Simulation summary

## NiHf2S4 [Cm]
r2SCAN meta-GGA results
volume: 19.0 Å³/atom